DFT results

We ran r²SCAN+SOC on Cl2 Cu3 O4 Sr2 [I4/mmm] and found that its spin magnetisation is 0.06 T.

When Co1 Ru1 Sn1 V1 [F$\bar{4}$3m] is calculated with r²SCAN+SOC, the spin magnetisation is 0.41 T.

We ran r²SCAN+SOC on Al2 Mn1 V1 [F$\bar{4}$3m] and found that its spin magnetisation is 0.06 T.

We ran r²SCAN+SOC on Co1 Fe1 Zn1 [I4mm] and found that its spin magnetisation is 1.46 T.

When Th6Mn23-type Hf$_6$Co$_{23}$ is calculated with r²SCAN+SOC, the spin magnetisation is 1.04 T. In experiments on it, the saturation moment per atom is 0.523 μB (Th6Mn23 type).

When Cr1 Fe1 Ge1 Mn1 [F$\bar{4}$3m] is calculated with r²SCAN+SOC, the spin magnetisation is 0.24 T.

We ran r²SCAN+SOC on Mn1 Zn5 [P4/mmm] and found that its spin magnetisation is 0.47 T.

When Mn3 Ru1 Ti4 [P4/mmm] is calculated with r²SCAN+SOC, the spin magnetisation is 0.27 T.